Calculated properties

rhombohedral CsLaSTe (R3m), (11-20) slab, 4.5-Å-thick slab
functional: HSE06
electron affinity: 1.9 eV

tetragonal BaLaS2F (P4/nmm), (1 0 0) slab, 8.3-Å-thick slab
functional: HSE06
calculated band gap: 2.5 eV

tetragonal Ga4NPAs2 (I-42m)
functional: HSE06
calculated smallest direct gap: 1.007 eV

monoclinic SnGe5Te6 (Pm), neutral Ge monovacancy (V_Ge) (site 3 of 3), 24-atom supercell
functional: LDA
calculated widest gap near the Fermi level: 0.681 eV
calculated gap between filled and empty levels: 0.000 eV

monoclinic ZnCdHgO3 (C2/m)
functional: BEEF-vdW
remark: doubtful: the gap is so narrow that the bands may be inverted
hole mass (harmonic mean over directions): 1.067 m_e

monoclinic NaC2O2 (P2_1/c), neutral C monovacancy (V_C) (site 1 of 2), 40-atom supercell
functional: HSE06
calculated widest gap near the Fermi level: 2.830 eV
calculated gap between filled and empty levels: 2.830 eV

Ca2VO4, (010) surface slab, thickness: approx. 14 Å, indexing: ordered cell, substitution: Sr for outermost Ca
functional: r2SCAN
largest spin moment on one atom: 1.009 μB

orthorhombic ordered Sb2Se0.5Te2.5 (Imm2), (1 0 0) slab, 8.7-Å-thick slab
functional: r2SCAN+D4
density of states within about 0.2 eV of the Fermi level: 0.359 states/eV per atom

V11Ru (C2/m), Ta substituting for V (site 3 of 5), 1 in 22
functional: LDA
remark: doubtful: it includes the strain energy of another functional's geometry
substitution energy: 0.3 eV

Ti2Co3IrPt2 (C2/m)
functional: PBEsol
magnetic moment: 0.3 μB per atom

monoclinic HfTi3Ni3Si5 (Pm)
functional: r2SCAN
lattice constant a: 6.635 Å
lattice constant b: 3.497 Å
lattice constant c: 7.442 Å

tetragonal Pd4Au3Al (I4/mmm), neutral Pd monovacancy (V_Pd), 32-atom supercell
functional: r2SCAN
mean outward shift of the defect site's first shell of neighbours: -0.057 Å
largest shift of a host atom: 0.319 Å

tetragonal PtAu2Zn (I-4m2)
functional: PBEsol
density of states within about 0.4 eV of the Fermi level: 0.268 states/eV per atom

rhombohedral Nb2W3Mo2 (R-3m), neutral W monovacancy (V_W) (next to 6 Mo and 2 W), 28-atom supercell
functional: HSE06
density of states within about 0.4 eV of the Fermi level: 0.538 states/eV per atom

AgAuS2 (C2/m), (010) surface, 3.6 Å film
functional: r2SCAN
surface energy: 0.6 J/m²

hexagonal HfTi6SiC4 (P-6m2), neutral C monovacancy (V_C) (site 2 of 2), 48-atom supercell
functional: r2SCAN
mean outward shift of the defect site's first shell of neighbours: 0.081 Å
largest shift of a host atom: 0.102 Å

orthorhombic Ba2CuO3 (Immm)
functional: MS-PBEl
density of states within about 0.2 eV of the Fermi level: 0.113 states/eV per atom

RuFeIr3, (001) surface slab, thickness: approx. 10 Å, indexing: ordered cell, substitution: Co for outermost Ir
functional: PBEsol
magnetic moment: 0.6 μB per atom

orthorhombic AcBr2I (Cmcm), (1 1 0) slab, 8.9-Å-thick slab
functional: r2SCAN
electron affinity: 2.6 eV

orthorhombic ordered In0.5Ga0.5As0.75Sb0.25 (Pmm2)
functional: HSE06
calculated widest gap near the Fermi level: 0.362 eV
calculated gap between filled and empty levels: 0.362 eV

rhombohedral Ta3V3Rh2 (R32), neutral Ta monovacancy (v_Ta), 32-atom supercell
functional: PBEsol
density of states within about 0.4 eV of the Fermi level: 0.967 states/eV per atom

Gd2Ge2O7 (C2/m), (110) surface, 11.1 Å film
functional: r2SCAN
remark: doubtful: it includes the strain energy of another functional's geometry
surface energy: 0.9 J/m²

monoclinic CrPd3Au (C2/c), (0 0 1) slab, 9.0-Å-thick slab
functional: MACE-MPA-0 (machine-learned potential)
remark: not the ground state
surface energy: 1.2 J/m²

monoclinic GeSb2Se2Te2 (Cm), substitutional I impurity at the Te site (I_Te) (next to 3 Sb), 1 out of 12
functional: rVV10
calculated gap between filled and empty levels: 0.000 eV

hexagonal Ti2TaCu6 (P6/mmm)
functional: PET-MAD-S 1.6 (machine-learned potential)
formation energy: -0.1 eV per atom

Cd8S3Se5 (P3m1), As substituting for Se (site 2 of 5), 1 in 15
functional: HSE06
remark: doubtful: the k-mesh, or the interpolation on it, may be too coarse
net spin moment of the cell: 0.000 μB
largest spin moment on one atom: 0.000 μB

TiCu4ZnAl2 (P4/mmm), neutral Al vacancy (next to 8 Cu and 4 Ti), 32-atom cell
functional: vdW-DF2
density of states within about 0.4 eV of the Fermi level: 0.485 states/eV per atom

tetragonal U2Pt2In (P4/mbm), (1 0 0) slab, 7.7-Å-thick slab
functional: HSE06
remark: not the ground state
magnetic moment: 1.1 μB per atom

trigonal PdAu3In3Sn3 (P3m1)
functional: PET-OMat-S (machine-learned potential)
formation energy: -0.3 eV per atom

orthorhombic ordered La2S0.5Se2.5 (Immm), neutral La monovacancy (V_La) (next to 6 Se), 30-atom supercell
functional: PBEsol
remark: doubtful: the moment doesn't fit the electron count, so bands are partly filled on this k-mesh
net spin moment of the cell: 0.666 μB
largest spin moment on one atom: 0.064 μB

orthorhombic InAl2As3 (Pmn2_1), (1 0 0) slab, 8.2-Å-thick slab
functional: LDA
remark: doubtful: it includes the strain energy of another functional's geometry
surface energy: 0.8 J/m²

Mn3P (I-4), (100) surface, 8.8 Å film
functional: PBEsol
remark: doubtful
magnetic moment: 0.4 μB per atom